Calculated properties

According to mBEEF, Ir2La9Sn3 [P-3m1] has a N(E) within ~0.4 eV of EF of 0.975 states/eV per atom.
According to r²SCAN, CoNi9Pt2 [P4/mmm] (on the lattice of Mn2CoNi9) has a N(E) within ~0.4 eV of EF of 1.091 states/eV per atom, a spin polarization ratio near the Fermi energy of -70.11 % and a maximum local spin moment of 2.013 μB.
According to PBEsol, Co3Ga2Ge [Cmmm] (no spin) has a N(E) within ~0.4 eV of EF of 0.743 states/eV per atom and an energy relative to the ferromagnetically initialized state of 21.20 meV per Co atom.
At the HSE06 level, GeNi3Se4 [Fmm2] shows a N(E) within ~0.4 eV of EF of 0.567 states/eV per atom.
According to r²SCAN, Al2N2Ti3V [P-3m1] has a N(E) within ~0.4 eV of EF of 0.463 states/eV per atom.
At the rev-vdW-DF2 level, GePb8C3 [P3m1] (+1% biaxial strain in the (0001) plane, other dimensions held) shows a N(E) within ~0.4 eV of EF of 0.429 states/eV per atom, an energy relative to the unstrained structure of 1.303 meV atom⁻¹ and a mean in-plane stress σ∥ (positive = tensile) of 0.951 GPa.
According to r²SCAN, Ru7V6 [R-3m] (+1.5% uniaxial strain along [0001], other dimensions held) has a N(E) within ~0.4 eV of EF of 1.047 states/eV per atom, an energy relative to the unstrained structure of 3.699 meV atom⁻¹ and a uniaxial stress σ (positive in tension) of 6.299 GPa.
According to LDA, Se8W5 [C2/m] has a N(E) within ~0.4 eV of EF of 0.548 states/eV per atom.
At the optB88-vdW level, CuSn4 [P3121] shows a N(E) within ~0.4 eV of EF of 0.457 states/eV per atom.
At the BEEF-vdW level, V2MoSe6 [P-1] shows a N(E) within ~0.4 eV of EF of 0.516 states/eV per atom.
At the WC level, ordered Hf0.5Ti0.5ZrO [P1] (at 4.5 GPa) shows a N(E) within ~0.4 eV of EF of 0.383 states/eV per atom.
At the PBEsol level, Ga2GeNi12Ta [I4/mmm] shows a N(E) within ~0.4 eV of EF of 0.775 states/eV per atom.